rutile-type SiO₂(001) slab, film 12.1 angstroms in thickness; DFT-PBE; mean distance to the nearest neighbour 1.733 Å; distance between the film's outermost nuclei 11.02 Å; shortest distance between two atoms 1.674 Å
hexagonal rhenium nitride (Re₃N) [#187], (112̄0) surface plane, film 7.0 angstroms in thickness; DFT-PBEsol; mean distance to the nearest neighbour 2.179 Å; distance between the film's outermost nuclei 5.520 Å; shortest distance between two atoms 1.963 Å